Computed values

- CaMnFeC₂ (calcium manganese iron carbide) (Fdd2): DFT (r2SCAN) (remark: doubtful: it includes the strain energy of another functional's geometry) formation energy from the elements -0.08 eV atom⁻¹
- intermetallic Nb₁₂Pd₃In (Pmmm), V(Nb) (q = 0) defect (site 5 of 5), cell size N_atoms = 32: DFT (r2SCAN) average outward displacement of the defect's nearest neighbors -0.014 angstrom, maximum host-atom displacement 0.106 angstrom
- intermetallic FeIrPt₆(100) surface (I4/mmm), 5.8 Å thick: HISS net spin moment 0.80 μB/atom
- cubic Y2O3 (Ia-3), Pd substituting for Y (site 1 of 2), 1 in 16: DFT (r2SCAN) substitution energy 9.51 eV
- intermetallic Mg₂RhAu (Fm3̄m), Rh(Au) (q = 0) defect, supercell size: 32 atoms, reference: pure elements: r2SCAN+SOC (remark: doubtful: it includes the strain energy of another functional's geometry) defect formation enthalpy ΔHf -0.15 eV
- TiTaC2 (P4mm), W substituting for Ta (site 1 of 3), 1 in 12: DFT (r2SCAN) substitution energy 1.67 eV
- ZrCo4Ge6 (I-42m): SevenNet-l3i5 (machine-learned potential) bulk modulus B0 121 GPa
- Ba₂TaS₂Se₂ (I4/mmm): PET-MAD-S 1.6 (machine-learned potential) shear modulus (VRH average) 30.32 GPa, E_Hill 77.49 GPa, elastic stiffness c11 127.1 GPa, elastic stiffness c12 36.56 GPa, elastic stiffness c13 27.67 GPa, elastic stiffness c33 93.12 GPa